First-principles data

gas-phase ionizing electron–Sr(O2CH)2 collision yielding Sr(O2CH) + O2CH⁺ + 2e (fragment ion rearranged)
functional: PBE0-D3(BJ)//ωB97X-D3(BJ)
remark: not checked against measurements
reaction threshold energy from thermochemistry at 0 K: 13.07 eV

cubic diamond (C)
functional: PBEsol (partly with r2SCAN force constants) + Boltzmann transport (3- and 4-phonon and isotope scattering)
remark: only informally compared with measurements
lattice thermal conductivity (LTC) at T = 200 K: 5090 W/(m·K)
lattice thermal conductivity (LTC) at T = 300 K: 2320 W/(m·K)
lattice thermal conductivity (LTC) at T = 400 K: 1550 W/(m·K)
lattice thermal conductivity (LTC) at T = 600 K: 955 W/(m·K)
expt.: thermal conductivity = 2000 W/(m K) (diamond, 293 K)

aqueous species Ti(OH)(H2O)5²⁺, octahedral, one unpaired electron
functional: ωB97M-V/SMD//B3LYP-D4 with no outer waters
IAO net charge q(Ti): 1.42 e
OH ligand charge (IAO): -0.36 e
average net charge per water ligand from IAO population analysis: 0.19 e
IAO charge on the most positive H: 0.445 e
spin density condensed to the titanium atom: 1.01

K single atom on a free-standing 1H-TaS2 monolayer with a single O-for-S substitution in the top S layer, at the saddle point for penetration through the sheet
functional: rev-vdW-DF2
height above the mid-plane of the sheet: -0.23 Å
electrons lost by K according to Bader charge analysis: 0.66 e
site-projected moment of K (Hirshfeld scheme): 0.00 μ_B
total spin magnetic moment: 0 μ_B
nearest-neighbor K–O distance: 2.39 Å
nearest-neighbor K–Ta distance: 2.70 Å